Simulation summary

low-density amorphous structure of InGaZnO4 at 4.75 grams per cubic centimetre, In atom (with a share of the trapped electrons; neighbours O at 2.06, 2.13 and 2.22 Å; nearest metal Zn at 2.92 Å; 5.11 Å from the defect) at interstitial H (charge -1; as a hydroxyl; nearest metals Zn at 2.3 Å, In at 2.6 Å, In at 2.7 Å, In at 2.8 Å and Ga at 2.9 Å) by HSE06 ΔSCF on r2SCAN geometries (remark: not checked against measurements; a learned potential made the glass; metals trap two of the electrons, and in HSE06 such forms are almost never as stable as charge +1; includes a lasting rearrangement of the glass; without the cell's charged background, about 0.2 eV higher per unit of positive charge) → EB(In 3d) − ⟨EB(In 3d, defect-free film)⟩ -0.53 eV
bixbyite indium oxide, iridium dopant on an indium site (Ir_In), charge 0, on the In site with 6 O at 2.18 Å, atom: In with 6 O at 2.14 to 2.22 Å, 3.3 Å from the defect by HSE06 ΔSCF on r2SCAN geometries (remark: such values missed their lab check, which had only other elements) → In 3d core-level shift relative to the same site in the perfect crystal -0.11 eV, In 3d XPS chemical shift vs. the mean of all indium sites in the defect-free crystal -0.10 eV